Computed values

WSSe (space group P-3m1), sheet, 2L by PET-OMat-S+D3(BJ) (machine-learned potential) => cleaving energy 0.59 J m-2
C (carbon) (space group R-3m), sheet, 3L by PBE+D2 => cleaving energy 0.37 J m-2
2H-tungsten(IV) telluride (space group P63/mmc), sheet, 2L by rev-vdW-DF2 => cleaving energy 0.38 J m-2
InS (space group P-6m2), sheet, 3 layers by rev-vdW-DF2 => cleaving energy 0.26 J m-2
Sb4SeS5 (space group Cm), sheet, 2L by PBE+D3(BJ) => cleaving energy 0.36 J m-2
BiSbS3 (space group R3m), sheet, 1 monolayer by PBE+D3(BJ) => cleaving energy 0.35 J m-2
vulcanite (cupric telluride), sheet, 3L by PBE+D3 => cleaving energy 0.47 J m-2
6R-tantalum disulphide, sheet, 3L by PBE+D3(BJ) => cleaving energy 0.59 J m-2
3R-MoSSe (space group R3m), sheet, 4L by DFT-LDA => cleaving energy 0.39 J m-2
PbBrI (space group R3m), sheet, 2L by r2SCAN+rVV10 => cleaving energy 0.18 J m-2
2H-lanthanum(II) bromide, sheet, 2L by PBE+D3(BJ) => cleaving energy 0.25 J m-2
Ge2PBr (space group Pmn21), sheet, 1 monolayer by DFT-LDA => cleaving energy 0.22 J m-2